(10-10) NbTa<sub>5</sub>N<sub>6</sub> surface in #189, film 13.5 angstroms in thickness / rev-vdW-DF2 / WF: 4.92 eV
IrNi2Au in Pmmm, (110) surface, 6.5 Å film / PBE / WF: 5.20 eV
Ga<sub>2</sub>PbGeTe<sub>2</sub> in #12, 2D sheet, 1-layer / rev-vdW-DF2 / WF: 4.60 eV
PtMo, (100) thin film, ~9 Å slab cut parallel to {0001} of the hexagonal parent structure, with Ti occupying the outermost Mo sites / PBE / WF: 4.63 eV
(001) face-centered cubic Co surface, film 7.0 angstroms in thickness / PW91 / WF: 4.64 eV; vs observed: Co (fcc, Fm-3m): work function = 5 eV
(010) Ti<sub>2</sub>CN surface in #65, film 17.0 angstroms in thickness / LDA / WF: 3.94 eV
Nb<sub>2</sub>PdS<sub>3</sub>Se<sub>3</sub>, neutral Nb vacancy defect (next to 4 S and 3 Se) in a sheet, supercell of 27 atoms / PBEsol (remark: doubtful) / WF: 5.14 eV
AuSr<sub>2</sub>C, (001) thin film, thickness: approx. 10 Å / r2SCAN+D3(BJ) / WF: 2.85 eV
(010) MoP<sub>2</sub> surface in #36, film 16.7 angstroms in thickness / PBEsol / WF: 4.84 eV
(010) ordered TiSi<sub>0.5</sub>Ge<sub>0.5</sub> surface in #12, film 7.3 angstroms in thickness / PBEsol / WF: 4.05 eV
(11-20) hcp Al surface, film 21.5 angstroms in thickness / rSCAN / WF: 4.23 eV; vs observed: Al (phase not stated): work function = 4.2 eV (value at 0 K)
SnPd<sub>2</sub>Li, (110) thin film, around 9 angstroms thick, outermost tin swapped out for gallium / AM05 / WF: 3.88 eV